Simulation summary

A (11-20)-oriented slab of As (~10 Å thick, outermost As replaced by P) was studied in PBE, where its calculated band gap Eg equals 0.0 eV. Within HSE06, La₈O₄SeS₇ (space group P1) is found to have a calculated band gap Eg of 3.1 eV. A neutral tungsten monovacancy (V_W) in WMoSe₄ (space group P-6m2) (24-atom supercell, referenced to the pure elements) was studied in r2SCAN (remark: doubtful: it includes the strain energy of another functional's geometry), where its defect formation energy equals 4.9 eV. In₄As₃Sb(11-20) (space group P3m1) (6.7 Å thick) was studied in PBE+D3(BJ), where its CBM depth below vacuum equals 4.0 eV. Within r2SCAN, Al₂CO (space group R3m) (remark: doubtful: it includes the strain energy of another functional's geometry) is found to have an enthalpy of formation of -1.2 eV/atom. Within MACE-MPA-0 (machine-learned potential), nitrogen at the oxygen position (N_O) (site 3 of 3) in Ta₂O₅ (space group Cmmm) (1/20 substitution) is found to have a ΔE_sub of 4.5 eV. Within PBE, a (010)-oriented slab of TiSi (~12 Å thick, outermost Ti replaced by V) is found to have a calculated band gap Eg of 0.0 eV. Carbon at the nitrogen position (C_N) in spinel Ge₃N₄ (1/16 substitution) was studied in PBEsol, where its lattice parameter a equals 8.259 angstrom, its average of the 4 shortest interatomic distances from the doping site equals 1.988 angstrom and its ΔV/V (per-atom volumes) equals 0.954 %. Within PBE0@PBE, the (11-20) surface of Li4PCl (space group R-3m) (10.5 Å film) is found to have a calculated Eg (direct) of 2.699 eV. Bromine at the tellurium position (Br_Te) (site 1 of 3) in PtSeTe (space group Cm) (1/9 substitution) was studied in LDA (remark: doubtful: it includes the strain energy of another functional's geometry), where its ΔE_sub equals -0.3 eV. InGaSbAs(11-20) (space group P3m1) (4.4 Å thick) was studied in PBEsol, where its valence band maximum below the vacuum level equals 5.2 eV. A 2D form of HfZrS₄ was studied in HSE06, where its calculated max. energy gap near EF equals 1.888 eV and its calculated HOMO-LUMO gap equals 1.888 eV.